Computed values

formula; functional; remark; result
SrTe(100) covered by TaMoN(001); r²SCAN+rVV10 with HSE06 band edges; this method failed a lab check: a barrier's change between two metals on one substrate; "electron Schottky barrier 0.157 eV; hole Schottky barrier 2.04 eV"
1L PtTe2 on a RuAl(110) electrode; r²SCAN+rVV10 with HSE06 band edges; this method failed a lab check: a barrier's change between two contacts, against spectra; "electron Schottky barrier 0.985 eV; hole Schottky barrier -0.334 eV"
Pm-3m ScAl3(111) on R-3m YOF(0001); r²SCAN+rVV10 with HSE06 band edges; this method failed a lab check: a barrier's change between two metals on one substrate; "electron Schottky barrier 2.39 eV; hole Schottky barrier 4.27 eV"
Pd(001) on ZrO2(−111) (baddeleyite structure); r²SCAN+rVV10 with HSE06 band edges; -; electron Schottky barrier 2.13 eV
P4/mbm V3B2(100) on I-42d CdSnP2(100); r²SCAN+rVV10 with HSE06 band edges; this method failed a lab check: a barrier's change between two metals on one substrate; "electron Schottky barrier 0.267 eV; hole Schottky barrier 0.932 eV"
CaSO4(001) covered by BaAg5(11-21); r²SCAN+rVV10 with HSE06 band edges; this method failed a lab check: a barrier's change between two metals on one substrate; "electron Schottky barrier 2.84 eV; hole Schottky barrier 5.37 eV"
Fm-3m ErAs(100) on P213 ZrOS(100); r²SCAN+rVV10 with HSE06 band edges; "this method failed a lab check: a barrier's change between two metals on one substrate; 4f levels left out"; "electron Schottky barrier 1.45 eV; hole Schottky barrier 2.03 eV"
Ga4GeO8(20-1) covered by YNi2(111); r²SCAN+rVV10 with HSE06 band edges; this method failed a lab check: a barrier's change between two metals on one substrate; "electron Schottky barrier 0.299 eV; hole Schottky barrier 3.95 eV"
Fm-3m Co2MnGe(100) on P4/nmm PrOCl(001); r²SCAN+rVV10 with HSE06 band edges; "this method failed a lab check: a barrier's change between two metals on one substrate; 4f levels left out"; "electron Schottky barrier 1.81 eV; hole Schottky barrier 4.09 eV"
Pt in contact with BAs(110); r²SCAN with HSE06 band edges; "this method failed a lab check: a barrier's change between two contacts on one III–V crystal; this method failed a lab check: a barrier's change between two nitrides or other such compounds on Si or Ge"; "electron Schottky barrier 1.37 eV; hole Schottky barrier 0.390 eV"
hexagonal MoS2(0001) covered by Sb(0001); r²SCAN+rVV10 with HSE06 band edges; this method failed a lab check: a barrier's change between two metals on one substrate; "electron Schottky barrier 0.267 eV; hole Schottky barrier 1.18 eV"
1L α-In2Se3 (octahedral In down) on a 1T-TaS2 electrode; r²SCAN+rVV10 with HSE06 band edges; this method failed a lab check: a barrier's change between two contacts, against spectra; "electron Schottky barrier 0.0142 eV; hole Schottky barrier 1.52 eV"
In in contact with InAlP2(001); r²SCAN with HSE06 band edges; "this method failed a lab check: a barrier's change between two contacts on one III–V crystal; this method failed a lab check: a barrier's change between two nitrides or other such compounds on Si or Ge"; "electron Schottky barrier 1.23 eV; hole Schottky barrier 0.999 eV"
As2Se3(010) covered by CuTe(001); r²SCAN+rVV10 with HSE06 band edges; this method failed a lab check: a barrier's change between two metals on one substrate; "electron Schottky barrier 1.21 eV; hole Schottky barrier 0.758 eV"
rhombohedral Al2O3(01-12) covered by FeNi3(100), lattice match 2; r²SCAN+rVV10 with HSE06 band edges; this method failed a lab check: a barrier's change between two metals on one substrate; "electron Schottky barrier 3.73 eV; hole Schottky barrier 4.47 eV"
NaInSe2(10-14) covered by Au(100); r²SCAN+rVV10 with HSE06 band edges; this method failed a lab check: a barrier's change between two metals on one substrate; "electron Schottky barrier 0.321 eV; hole Schottky barrier 1.46 eV"